DFT results

[r2SCAN+rVV10] SnRaAs2 (space group I4/mcm, no. 140): bulk modulus B = 43 GPa
[r2SCAN] AlCuNbSi (space group Pmmm, no. 47): bulk modulus B = 158 GPa
[r2SCAN] Ni8Y3 (space group Im-3m, no. 229), H interstitial (H(i)): H binding energy (one added atom) = 0.73 eV, ΔV on adding one H atom = -1.2 Å³, net cell magnetic moment change ΔM for one added H atom = -0.60 μ_B
[r2SCAN] V2Rb4O7 (space group P-3m1, no. 164): enthalpy of formation = -2.39 eV atom⁻¹
[r2SCAN] NaSr2S2O9H (space group P3121, no. 152): modulus of elasticity in shear = 27 GPa, E-modulus = 69 GPa
[r2SCAN] RuCeRa2O6 (space group Fm-3m, no. 225): modulus of elasticity in shear = 68 GPa, E-modulus = 177 GPa
[r2SCAN] Pd2IrTe3 (space group Pnma): enthalpy of formation = -0.24 eV atom⁻¹
[HSE06] SnCaTeSe (space group P4/mmm, no. 123): calculated band-gap energy = 0.17 eV
[r2SCANh] HfSc7PdBi7Sr16O48 (space group P-1, no. 2): mean atomic volume = 13.6 Å³/atom
[r2SCAN+rVV10] Zn3Co (211) surface (space group Pm-3m, no. 221): specific surface energy = 1.62 J/m^2
[r2SCAN] CuNi3Mg2 (20-25) surface (space group R-3m, no. 166), nonmagnetic calculation: specific surface energy = 1.77 J/m^2
[HSE06] GdLiSiO4 (space group Pnma, no. 62): calculated band-gap energy = 6.59 eV